Calculated properties

At the RPBE on r²SCAN+rVV10 geometries level, a capacitor at V = 0 (film: wurtzite Al0.67Sc0.33N (0001), both electrodes: TiN (111) with Ti termination) (8 cation planes thick, ordered alloy with zigzag chains of the rarer cation, rock-salt TiN strained to fit the film, single domain, with Al in place of the metal of the electrode's first plane at its top interface, at the top electrode) (remark: the same calculation in r2SCAN+rVV10 missed its lab check; the electrode is strained by up to 5.6%; an interface reacted; includes any change in the interface's bonding) shows an electron barrier with polarization pointing away from the electrode minus that with it pointing toward the electrode of -0.98 eV.
At the RPBE on r²SCAN+rVV10 geometries level, a shorted MIM capacitor with a wurtzite Al0.67Sc0.33N(0001) dielectric and Mo(110) electrodes (8 cation planes thick, ordered alloy with zigzag chains of the rarer cation, bcc Mo strained to fit the film, single domain, with 1/3 O added for each outermost cation at its top interface, at the bottom electrode) (remark: the same calculation in r2SCAN+rVV10 missed its lab check; an interface reacted; includes any change in the interface's bonding) shows an electron barrier with polarization pointing away from the electrode minus that with it pointing toward the electrode of -0.41 eV.
According to LDA on r²SCAN+rVV10 geometries, an orthorhombic (Pca2_1) Hf0.5Zr0.5O2(001) ferroelectric capacitor with Mo(110) electrodes at zero bias (8 cation planes thick, ordered alloy, bcc Mo strained to fit the film, abrupt single-domain model, polarization counted from cubic fluorite, with Zn in place of all the outermost cations and 1 O removed for each outermost cation at its top interface, at the bottom electrode) (remark: the same calculation in r2SCAN+rVV10 missed its lab check; includes any change in the interface's bonding) has an electron barrier with polarization pointing away from the electrode minus that with it pointing toward the electrode of 0.26 eV.
At the RPBE on r²SCAN+rVV10 geometries level, an orthorhombic (Pca2_1) HfO2(001) ferroelectric capacitor with W(110) electrodes at zero bias (8 cation planes thick, bcc W strained to fit the film, abrupt single-domain model, polarization counted from cubic fluorite, with 1 O removed for each outermost cation at its top interface, at the top electrode) (remark: the same calculation in r2SCAN+rVV10 missed its lab check; includes any change in the interface's bonding) shows an electron barrier with polarization pointing away from the electrode minus that with it pointing toward the electrode of 0.92 eV.
At the TASK on r²SCAN+rVV10 geometries level, a shorted capacitor of polar (Pca21) ZrO2 (001) between Mo(110) electrodes (8 cation planes thick, bcc Mo strained to fit the film, abrupt single-domain model, polarization counted from cubic fluorite, with 1/2 O added and 1/2 H added for each outermost cation at its top interface, at the top electrode) (remark: the same calculation in r2SCAN+rVV10 missed its lab check; includes any change in the interface's bonding) shows an electron barrier with polarization pointing away from the electrode minus that with it pointing toward the electrode of -0.07 eV.
According to RPBE on r²SCAN+rVV10 geometries, a short-circuited ZrB2(0001)/HfO2(001)/ZrB2(0001) capacitor with a polar Pca2_1 film and B-terminated electrodes (8 cation layers, mismatch taken up by straining the AlB2-type ZrB2, abrupt interfaces, no domain walls, P = 0 taken at cubic fluorite) (remark: the same calculation in r2SCAN+rVV10 missed its lab check; includes any change in the interface's bonding) has an electron barrier with polarization pointing away from the electrode minus that with it pointing toward the electrode of -1.11 eV.
According to RPBE on r²SCAN+rVV10 geometries, a shorted capacitor of polar (Pca21) Hf0.5Zr0.5O2 (111) between Pt(111) electrodes (6 cation planes thick, ordered alloy, fcc Pt strained to fit the film, abrupt single-domain model, polarization counted from cubic fluorite, with 1/2 H added for each outermost cation at its top interface, at the bottom electrode) (remark: the same calculation in r2SCAN+rVV10 missed its lab check; an electrode reconstructed; includes any change in the interface's bonding) has an electron barrier with polarization pointing away from the electrode minus that with it pointing toward the electrode of 0.05 eV.
At the LDA on r²SCAN+rVV10 geometries level, a shorted MIM capacitor with a wurtzite Al0.67Sc0.33N(0001) dielectric and Nb(111) electrodes (8 cation monolayers, alloy ordered with zigzag chains of the minor cation, misfit taken up by straining the bcc Nb, atomically abrupt interfaces, no domain walls) (remark: the same calculation in r2SCAN+rVV10 missed its lab check; the electrode is strained by up to 5.3%; includes any change in the interface's bonding) shows an electron barrier with polarization pointing away from the electrode minus that with it pointing toward the electrode of 0.23 eV.
According to RPBE on r²SCAN+rVV10 geometries, a short-circuited TiN(111)/HfO2(001)/TiN(111) capacitor with a polar Pca2_1 film and Ti-terminated electrodes (8 cation planes thick, rock-salt TiN strained to fit the film, abrupt single-domain model, polarization counted from cubic fluorite, with 1 O added for each outermost cation at its top interface, at the top electrode) (remark: the same calculation in r2SCAN+rVV10 missed its lab check; includes any change in the interface's bonding) has an electron barrier with polarization pointing away from the electrode minus that with it pointing toward the electrode of 0.63 eV.
According to PBEsol on r²SCAN+rVV10 geometries, a shorted capacitor of polar (Pca21) Hf0.5Zr0.5O2 (001) between Ta-ended TaN(111) electrodes (8 cation planes thick, ordered alloy, rock-salt TaN strained to fit the film, abrupt single-domain model, polarization counted from cubic fluorite, with 1/2 F added for each outermost cation at its top interface, at the top electrode) (remark: the same calculation in r2SCAN+rVV10 missed its lab check; an electrode reconstructed; includes any change in the interface's bonding) has an electron barrier with polarization pointing away from the electrode minus that with it pointing toward the electrode of 0.41 eV.
According to LDA on r²SCAN+rVV10 geometries, a shorted capacitor of polar (Pca21) Hf0.5Zr0.5O2 (001) between W(110) electrodes (8 cation planes thick, ordered alloy, bcc W strained to fit the film, abrupt single-domain model, polarization counted from cubic fluorite, with V in place of all the outermost cations and 1/2 O added for each outermost cation at its top interface, at the top electrode) (remark: the same calculation in r2SCAN+rVV10 missed its lab check; sensitive to spin; includes any change in the interface's bonding) has an electron barrier with polarization pointing away from the electrode minus that with it pointing toward the electrode of -0.43 eV.
According to TASK on r²SCAN+rVV10 geometries, a short-circuited metal-ferroelectric-metal capacitor with (001)-oriented Pca21 Hf0.5Zr0.5O2 and TiN(110) electrodes (8-cation-layer ordered-alloy film, NaCl-type TiN coherently strained to it, single domain, atomically abrupt interfaces, cubic fluorite as the polarization reference) (remark: the same calculation in r2SCAN+rVV10 missed its lab check; includes any change in the interface's bonding) has an electron barrier with polarization pointing away from the electrode minus that with it pointing toward the electrode of 1.48 eV.